## amorphous phase of In-Ga-Zn-O with 5:1:3 cation stoichiometry, O atom (bonded to 3 In and 1 Zn; 2.38 Å from the defect) at interstitial H (charge -1; as a hydroxyl; nearest metals Zn at 2.6 Å, Zn at 2.6 Å, In at 2.6 Å, In at 2.6 Å and Ga at 2.7 Å)
r2SCAN results
remark: such values missed their lab check; a learned potential made the glass; metals trap two of the electrons, and in HSE06 such forms are almost never as stable as charge +1; includes a lasting rearrangement of the glass
¹⁷O C_Q: -2.09 MHz
electric field gradient asymmetry parameter: 0.80

## amorphous indium zinc oxide with an atomic In:Zn ratio of 5:1, O atom (bonded to 3 In at 2.03 to 2.11 Å), pristine structure from quench run 5
r2SCAN with semicore states results
remark: such values missed their lab check; a learned potential made the glass
¹⁷O C_Q: 2.78 MHz

## amorphous indium gallium oxide with an atomic In:Ga ratio of 1:2, O atom (bonded to 2 In and 2 Ga; to 1 In and 2 Ga without the defect; 3.46 Å from the defect) at interstitial H (charge -1; as a hydroxyl; nearest metals Ga at 2.4 Å, Ga at 2.4 Å, Ga at 2.5 Å, In at 2.6 Å and Ga at 3.1 Å)
r2SCAN results
remark: such values missed their lab check; a learned potential made the glass; metals trap two of the electrons, and in HSE06 such forms are almost never as stable as charge +1; includes a lasting rearrangement of the glass
¹⁷O C_Q: 3.14 MHz
electric field gradient asymmetry parameter: 0.59

## amorphous InGaZnO₄, O atom (bonded to 2 In and 2 Zn; 1.89 Å from the defect) at an O vacancy (charge +2; the missing O was bonded to 1 In, 1 Ga and 2 Zn; nearest metals Zn at 1.9 Å, Ga at 2.0 Å, Zn at 2.4 Å, In at 2.5 Å and Ga at 3.2 Å)
LAK on r2SCAN geometries results
remark: such values missed their lab check; a learned potential made the glass
¹⁷O C_Q: -2.53 MHz

## amorphous gallium zinc oxide with an atomic Ga:Zn ratio of 2:1, O atom (bonded to 1 Ga and 2 Zn; 2.99 Å from the defect) at an O vacancy holding one H (charge +1; as H on metal; the missing O was bonded to 2 Ga and 1 Zn; nearest metals Ga at 1.7 Å, Zn at 1.8 Å, Ga at 3.0 Å, Zn at 3.3 Å and Ga at 3.5 Å)
HSE06 on r2SCAN geometries results
remark: such values missed their lab check; a learned potential made the glass
¹⁷O C_Q: 5.40 MHz

## amorphous phase of In-Ga-Zn-O with 1:3:6 cation stoichiometry, O atom (bonded to 3 Zn; 3.79 Å from the defect) at interstitial H (charge +1; as a hydroxyl; nearest metals Zn at 2.2 Å, Zn at 2.4 Å, Ga at 2.4 Å, In at 2.7 Å and Zn at 2.8 Å)
r2SCAN results
remark: such values missed their lab check; a learned potential made the glass
¹⁷O C_Q: 2.10 MHz
electric field gradient asymmetry parameter: 0.22

## amorphous indium gallium oxide with an atomic In:Ga ratio of 3:1, O atom (of a hydroxyl; neighbours Ga at 2.05 Å (which has 5 O), In at 2.20 Å (6 O), In at 2.47 Å (5 O); H at 1.000 Å; 1.0 Å from the defect) at interstitial H (charge +1; as a hydroxyl; nearest metals Ga at 2.4 Å, In at 2.6 Å, In at 2.7 Å, In at 2.9 Å and In at 3.1 Å)
HSE06 on r2SCAN geometries results
remark: such values missed their lab check; a learned potential made the glass
¹⁷O C_Q: -4.42 MHz
electric field gradient asymmetry parameter: 0.74

## amorphous indium zinc oxide with an atomic In:Zn ratio of 2:1, O atom (bonded to 2 In and 2 Zn; 3.42 Å from the defect) at interstitial H (charge -1; as a hydroxyl; nearest metals Zn at 2.4 Å, In at 2.6 Å, In at 2.7 Å, Zn at 2.8 Å and In at 2.9 Å)
HSE06 on r2SCAN geometries results
remark: such values missed their lab check; a learned potential made the glass; it may ionize in a larger cell; metals trap two of the electrons, and in HSE06 such forms are almost never as stable as charge +1; includes a lasting rearrangement of the glass
¹⁷O C_Q: -1.58 MHz

## amorphous phase of In-Ga-Zn-O with 1:1:2 cation stoichiometry, O atom (bonded to 1 Ga and 2 Zn; 2.91 Å from the defect) at interstitial H (charge -1; as H on metal; nearest metals Zn at 1.7 Å, In at 2.0 Å, In at 2.8 Å, Zn at 3.1 Å and Ga at 3.4 Å)
r2SCAN results
remark: such values missed their lab check; a learned potential made the glass; usually not the lowest form at this charge
¹⁷O C_Q: 4.38 MHz
electric field gradient asymmetry parameter: 0.30

## amorphous gallium zinc oxide with an atomic Ga:Zn ratio of 1:1, O atom (bonded to 2 Ga and 1 Zn at 1.83 to 1.98 Å) (the higher in coupling of 2 such), pristine structure from quench run 6
r2SCAN with semicore states results
remark: such values missed their lab check; a learned potential made the glass
¹⁷O C_Q: 4.84 MHz

## amorphous phase of In-Ga-Zn-O with 1:4:1 cation stoichiometry, O atom (bonded to 3 Ga; 2.86 Å from the defect) at interstitial H (charge +1; as a hydroxyl; nearest metals Ga at 2.5 Å, Ga at 2.6 Å, Ga at 2.6 Å, Ga at 3.1 Å and Ga at 3.2 Å)
r2SCAN results
remark: such values missed their lab check; a learned potential made the glass
¹⁷O C_Q: 5.81 MHz
electric field gradient asymmetry parameter: 0.29

## amorphous gallium zinc oxide with an atomic Ga:Zn ratio of 5:1, O atom (bonded to 3 Ga at 1.83 to 2.04 Å), pristine structure from quench run 7
r2SCAN with semicore states results
remark: such values missed their lab check; a learned potential made the glass
¹⁷O C_Q: 6.88 MHz

## amorphous phase of In-Ga-Zn-O with 2:3:1 cation stoichiometry, O atom (bonded to 1 In and 3 Ga; 3.00 Å from the defect) at an O vacancy holding one H (charge -1; as H on metal; the missing O was bonded to 1 In, 1 Ga and 2 Zn; nearest metals Zn at 1.8 Å, Zn at 1.9 Å, Ga at 2.1 Å, In at 2.4 Å and In at 3.4 Å)
r2SCAN results
remark: such values missed their lab check; a learned potential made the glass; metals trap two of the electrons, and in HSE06 such forms are almost never as stable as charge +1
¹⁷O C_Q: 2.95 MHz
electric field gradient asymmetry parameter: 0.55

## amorphous gallium zinc oxide with an atomic Ga:Zn ratio of 1:5, O atom (bonded to 4 Zn at 1.87 to 2.13 Å), pristine structure from quench run 5
LAK on r2SCAN geometries results
remark: such values missed their lab check; a learned potential made the glass
¹⁷O C_Q: -1.69 MHz

## amorphous phase of In-Ga-Zn-O with 2:1:3 cation stoichiometry, O atom (bonded to 1 In, 1 Ga and 1 Zn; 3.03 Å from the defect) at an O vacancy (charge +2; the missing O was bonded to 2 Ga and 2 Zn; nearest metals Ga at 1.9 Å, Zn at 2.4 Å, Ga at 2.4 Å, Zn at 2.5 Å and Zn at 3.6 Å)
HSE06 on r2SCAN geometries results
remark: such values missed their lab check; a learned potential made the glass; includes a lasting rearrangement of the glass
¹⁷O C_Q: 5.65 MHz

## amorphous phase of In-Ga-Zn-O with 1:2:1 cation stoichiometry, O atom (bonded to 3 Ga and 1 Zn at 1.91 to 2.08 Å), pristine structure from quench run 5
r2SCAN with semicore states results
remark: such values missed their lab check; a learned potential made the glass
¹⁷O C_Q: -2.12 MHz

## amorphous phase of In-Ga-Zn-O with 2:1:2 cation stoichiometry, O atom (bonded to 1 In, 1 Ga and 1 Zn; to 1 In, 1 Ga and 2 Zn without the defect; 2.48 Å from the defect) at an O vacancy holding one H (charge -1; as H on metal; the missing O was bonded to 1 In, 1 Ga and 1 Zn; nearest metals Ga at 1.5 Å, Zn at 1.9 Å, In at 2.0 Å, Zn at 3.4 Å and Zn at 3.7 Å)
HSE06 on r2SCAN geometries results
remark: such values missed their lab check; a learned potential made the glass; it may ionize in a larger cell; metals trap two of the electrons, and in HSE06 such forms are almost never as stable as charge +1
¹⁷O C_Q: 4.38 MHz

## amorphous indium gallium oxide with an atomic In:Ga ratio of 1:1, O atom (bonded to 3 Ga; 3.40 Å from the defect) at interstitial H (charge +1; as a hydroxyl; nearest metals Ga at 2.4 Å, Ga at 2.7 Å, In at 2.8 Å, In at 2.8 Å and In at 2.8 Å)
r2SCAN results
remark: such values missed their lab check; a learned potential made the glass
¹⁷O C_Q: 6.03 MHz
electric field gradient asymmetry parameter: 0.15

## amorphous In₂O₃, O atom (bonded to 3 In; 3.06 Å from the defect) at an O vacancy holding one H (charge +1; as H on metal; the missing O was bonded to 4 In; nearest metals In at 2.3 Å, In at 2.4 Å, In at 2.5 Å, In at 2.6 Å and In at 3.5 Å)
LAK on r2SCAN geometries results
remark: such values missed their lab check; a learned potential made the glass
¹⁷O C_Q: 4.31 MHz

## amorphous Ga₂O₃, O atom (bonded to 3 Ga; 2.83 Å from the defect) at an O vacancy holding one H (charge +1; as H on metal; the missing O was bonded to 3 Ga; nearest metals Ga at 1.8 Å, Ga at 2.1 Å, Ga at 2.4 Å, Ga at 3.2 Å and Ga at 3.5 Å)
LAK on r2SCAN geometries results
remark: such values missed their lab check; a learned potential made the glass
¹⁷O C_Q: 3.97 MHz

## amorphous In-Zn oxide (In:Zn = 1:2), O atom (bonded to 3 In and 1 Zn; to 2 In and 2 Zn without the defect; 2.03 Å from the defect) at an O vacancy (charge 0; the missing O was bonded to 1 In and 3 Zn; nearest metals Zn at 1.6 Å, In at 1.6 Å, Zn at 2.2 Å, Zn at 2.8 Å and In at 3.3 Å)
LAK on r2SCAN geometries results
remark: such values missed their lab check; a learned potential made the glass; it may ionize in a larger cell; the sign means little, as η is near 1
¹⁷O C_Q: 2.30 MHz

## amorphous In-Ga-Zn oxide (In:Ga:Zn = 1:3:2), O atom (bonded to 2 Ga and 1 Zn at 1.84 to 1.99 Å), defect-free, quenched sample 8
r2SCAN with semicore states results
remark: such values missed their lab check; a learned potential made the glass
¹⁷O C_Q: 4.08 MHz

## amorphous In-Ga-Zn oxide (In:Ga:Zn = 1:1:4), O atom (bonded to 1 Ga and 2 Zn; 2.89 Å from the defect) at an O vacancy holding two H (charge +2; as one H on metal and a hydroxyl; the missing O was bonded to 1 In, 1 Ga and 2 Zn; nearest metals Ga at 1.9 Å, Zn at 2.0 Å, In at 2.6 Å, Ga at 3.3 Å and Zn at 3.5 Å)
r2SCAN results
remark: such values missed their lab check; a learned potential made the glass; the structure isn't a minimum in HSE06
¹⁷O C_Q: 5.73 MHz
electric field gradient asymmetry parameter: 0.81

## amorphous indium gallium oxide with an atomic In:Ga ratio of 1:5, O atom (bonded to 3 Ga; 2.73 Å from the defect) at an O vacancy (charge +2; the missing O was bonded to 4 Ga; nearest metals Ga at 2.1 Å, Ga at 2.3 Å, Ga at 2.4 Å, Ga at 2.7 Å and Ga at 3.1 Å)
LAK on r2SCAN geometries results
remark: such values missed their lab check; a learned potential made the glass; includes a lasting rearrangement of the glass
¹⁷O C_Q: 6.46 MHz

## amorphous indium zinc oxide with an atomic In:Zn ratio of 1:3, O atom (bonded to 2 In and 2 Zn; 2.91 Å from the defect) at an O vacancy holding one H (charge +1; as H on metal; the missing O was bonded to 1 In and 3 Zn; nearest metals Zn at 1.7 Å, Zn at 2.2 Å, In at 2.2 Å, Zn at 2.5 Å and Zn at 3.2 Å)
LAK on r2SCAN geometries results
remark: such values missed their lab check; a learned potential made the glass
¹⁷O C_Q: 2.11 MHz

## amorphous Ga-Zn oxide (Ga:Zn = 1:2), O atom (bonded to 4 Zn; 2.98 Å from the defect) at an O vacancy holding one H (charge -1; as H on metal; the missing O was bonded to 1 Ga and 2 Zn; nearest metals Zn at 1.4 Å, Ga at 1.6 Å, Zn at 2.3 Å, Zn at 3.2 Å and Zn at 3.3 Å)
r2SCAN results
remark: such values missed their lab check; a learned potential made the glass; metals trap two of the electrons, and in HSE06 such forms are almost never as stable as charge +1
¹⁷O C_Q: 1.62 MHz
electric field gradient asymmetry parameter: 0.58

## amorphous phase of In-Ga-Zn-O with 3:2:1 cation stoichiometry, O atom (bonded to 2 In, 1 Ga and 1 Zn; 3.83 Å from the defect) at an O vacancy (charge +2; the missing O was bonded to 1 In, 1 Ga and 2 Zn; nearest metals Ga at 2.3 Å, Zn at 2.3 Å, Zn at 2.5 Å, In at 2.6 Å and Zn at 3.1 Å)
LAK on r2SCAN geometries results
remark: such values missed their lab check; a learned potential made the glass
¹⁷O C_Q: 1.99 MHz

## amorphous phase of In-Ga-Zn-O with 3:1:2 cation stoichiometry, O atom (bonded to 2 In and 1 Ga; to 3 In without the defect; 2.73 Å from the defect) at an O vacancy with one H 4.4 Å away (charge -1; as H on metal; the missing O was bonded to 3 In; the metals nearest to the vacant site are In at 1.5 Å, In at 2.2 Å, Ga at 2.5 Å, In at 2.7 Å and In at 3.5 Å)
HSE06 on r2SCAN geometries results
remark: such values missed their lab check; a learned potential made the glass; it may ionize in a larger cell; metals trap two of the electrons, and in HSE06 such forms are almost never as stable as charge +1; includes a lasting rearrangement of the glass
¹⁷O C_Q: 4.32 MHz

## amorphous phase of In-Ga-Zn-O with 5:1:6 cation stoichiometry, O atom (bonded to 1 In and 3 Zn; 2.83 Å from the defect) at an O vacancy with one H 2.5 Å away (charge -1; as H on metal; the missing O was bonded to 2 In and 2 Zn; the metals nearest to the vacant site are In at 1.6 Å, In at 1.9 Å, In at 2.5 Å, Zn at 2.5 Å and Zn at 2.8 Å)
r2SCAN results
remark: such values missed their lab check; a learned potential made the glass; it may ionize in a larger cell; metals trap two of the electrons, and in HSE06 such forms are almost never as stable as charge +1; includes a lasting rearrangement of the glass
¹⁷O C_Q: 1.50 MHz
electric field gradient asymmetry parameter: 0.72

## amorphous In-Ga-Zn oxide (In:Ga:Zn = 4:2:3), O atom (bonded to 3 In and 1 Zn; 3.48 Å from the defect) at an O vacancy (charge 0; the missing O was bonded to 2 In and 2 Zn; nearest metals Zn at 1.8 Å, In at 1.9 Å, Zn at 2.1 Å, In at 2.4 Å and Ga at 3.4 Å)
HSE06 on r2SCAN geometries results
remark: such values missed their lab check; a learned potential made the glass; the sign means little, as η is near 1
¹⁷O C_Q: 2.49 MHz

## amorphous phase of In-Ga-Zn-O with 3:1:1 cation stoichiometry, O atom (bonded to 1 In and 2 Ga; 3.13 Å from the defect) at an O vacancy holding two H (charge +2; as one H on metal and a hydroxyl; the missing O was bonded to 1 In and 2 Ga; nearest metals Ga at 1.9 Å, Ga at 2.2 Å, In at 2.8 Å, In at 3.4 Å and In at 3.5 Å)
r2SCAN results
remark: such values missed their lab check; a learned potential made the glass
¹⁷O C_Q: 5.60 MHz
electric field gradient asymmetry parameter: 0.50

## amorphous In-Zn oxide (In:Zn = 1:5), O atom (bonded to 2 In and 2 Zn; 3.22 Å from the defect) at an O vacancy with one H 2.6 Å away (charge +1; as H on metal; the missing O was bonded to 1 In and 3 Zn; the metals nearest to the vacant site are Zn at 2.4 Å, Zn at 2.6 Å, Zn at 2.7 Å, In at 2.9 Å and Zn at 3.1 Å)
r2SCAN results
remark: such values missed their lab check; a learned potential made the glass; includes a lasting rearrangement of the glass
¹⁷O C_Q: -3.18 MHz
electric field gradient asymmetry parameter: 0.09